DFT results

Crystal; Symmetry; System; Method; Remark; Vacancy–solute binding energy, positive for attraction [eV]
NiSi2; Fm-3m; Rh migration by the vacancy mechanism, on Ni's site, paired with a vacancy of Ni; PBEsol on r2SCAN geometries; not checked against measurements; 0.01
Ta2N; P-31m; Na migration by the vacancy mechanism, on Ta's site, paired with a vacancy of Ta; PBEsol on r2SCAN geometries; not checked against measurements; 0.35
cubic TaC (tantalum(IV) carbide); Fm-3m, No. 225; vacancy-mediated Hf diffusion, Ta-site substitutional–vacancy pair, vacancy also on the Ta site; RPBE on r2SCAN geometries; not checked against measurements; -0.03
orthorhombic Ni2Si (dinickel silicide); Pnma, No. 62; vacancy-mediated Sb diffusion, from Sb_Ni plus V_Ni, ground-state pair has Sb moved to the Si sublattice, lattice parameters b < a < c; RPBE on r2SCAN geometries; "not checked against measurements; the host rearranges differently round the pair and the lone vacancy"; 0.66
trigonal Al3Ni2; P-3m1, No. 164; vacancy-mediated Be diffusion, Al-site substitutional–vacancy pair, vacancy also on the Al site; optB86b-vdW on r2SCAN geometries; not checked against measurements; -0.01
hexagonal TaN (tantalum(III) nitride); P-62m, No. 189; vacancy-mediated Ge diffusion, Ta-site substitutional–vacancy pair, vacancy also on the Ta site; optB86b-vdW on r2SCAN geometries; "not checked against measurements; may not be converged with the cell's size; a structure wasn't relaxed in its final electronic state"; -0.32
OsAl; Pm-3m; Sn migration by the vacancy mechanism, on Al's site, paired with a vacancy of Al; optB86b-vdW on r2SCAN geometries; "not checked against measurements; in the lowest pair an atom of Os has filled the Al vacancy and left its own site empty"; 0.49
hexagonal NbN (niobium(III) nitride); P-6m2, No. 187; vacancy-mediated Cd diffusion, Nb-site substitutional–vacancy pair, vacancy also on the Nb site; DFT (r2SCAN); not checked against measurements; 0.69
cubic AlMo3; Pm-3n, No. 223; vacancy-mediated Ru diffusion, Mo-site substitutional–vacancy pair, vacancy also on the Mo site; RPBE on r2SCAN geometries; not checked against measurements; 0.33
Ti5Si3; P63/mcm; Ca migration by the vacancy mechanism, on Ti's site, paired with a vacancy of Ti; RPBE on r2SCAN geometries; not checked against measurements; 0.12
trigonal Nb2N (niobium subnitride); P-31m, No. 162; vacancy-mediated Os diffusion, Nb-site substitutional–vacancy pair, vacancy also on the Nb site; RPBE on r2SCAN geometries; not checked against measurements; 0.51
cubic ZrC (zirconium(IV) carbide); Fm-3m, No. 225; vacancy-mediated Bi diffusion, C-site substitutional–vacancy pair, vacancy also on the C site; PBEsol on r2SCAN geometries; not checked against measurements; 0.23
cubic AlSc; Pm-3m, No. 221; vacancy-mediated Be diffusion, Sc-site substitutional–vacancy pair, vacancy also on the Sc site; PBEsol on r2SCAN geometries; "not checked against measurements; may not be converged with the cell's size"; 0.19
hexagonal AlNTi2; P63/mmc, No. 194; vacancy-mediated Os diffusion, Al-site substitutional–vacancy pair, vacancy also on the Al site; optB86b-vdW on r2SCAN geometries; not checked against measurements; 0.05
hexagonal WC (tungsten monocarbide); P-6m2, No. 187; vacancy-mediated Ir diffusion, W-site substitutional–vacancy pair, vacancy also on the W site; RPBE on r2SCAN geometries; not checked against measurements; 0.63
orthorhombic RhSi (rhodium monosilicide); Pnma, No. 62; vacancy-mediated Cu diffusion, at a Rh lattice site with a paired Rh vacancy, cell axes ordered b < a < c; RPBE on r2SCAN geometries; not checked against measurements; 0.38